Simulation summary

We ran DFT (r2SCAN) on Al$_{4}$InPAs$_{4}$ (No. 160) (under uniaxial strain of +0.75% in the [0001] direction) (remark: without LO-TO splitting) and found that its highest zone-center phonon is 433 cm-1. When VGe3S8 (Immm) is calculated with DFT (PBEsol) (remark: not the ground state; doubtful), the density of states within about 0.4 eV of the Fermi level is 0.371 states/eV per atom and the highest zone-centre vibration of the computed cell is 398.7 cm⁻¹. We ran DFT (PBEsol) on CaAlPO (P63mc) and found that its formation energy is -1.96 eV/atom. We ran PET-OMat-S (machine-learned potential) on Ti$_{3}$HfSi$_{2}$C$_{6}$ (No. 156) and found that its volume is 12.8 Å³/atom. When Sn$_{5}$Ni$_{4}$Ge$_{3}$ (No. 215) (under uniaxial strain of +2.4% in the [001] direction) is calculated with DFT (PBEsol) (remark: doubtful), the density of states within about 0.4 eV of the Fermi level is 0.387 states/eV per atom. We ran PET-OMat-S (machine-learned potential) on ZnYPd2 (P4/mmm) and found that its lowest optical phonon at the zone centre (negative if imaginary) is 97.92 cm⁻¹. We ran DFT (r2SCAN) on AlInPSb (No. 156) and found that its formation energy is -0.34 eV/atom. We ran r2SCAN+rVV10 on CdNaSb (No. 129) (remark: doubtful: it includes the strain energy of another functional's geometry) and found that its formation energy is -0.41 eV/atom. When AlCoO$_{3}$ (No. 148) is calculated with DFT-LDA, the computed band gap is 1.03 eV. We ran DFT (PBEsol) on Ge$_{3}$Si$_{6}$C (No. 8) (+3% strain along [001], no Poisson relaxation) (remark: without LO-TO splitting) and found that its highest zone-center phonon is 602 cm-1. We ran DFT (r2SCAN) on MgCaSrPSb (No. 36) (in the SrCaMgAsSb lattice) and found that its mean distance to the nearest neighbour is 2.830 Å and its mean distance from the P site to its 6 nearest neighbours is 2.927 Å. We ran SOGGA on Y$_{2}$GeS (No. 166) and found that its density of states within about 0.4 eV of the Fermi level is 0.325 states/eV per atom.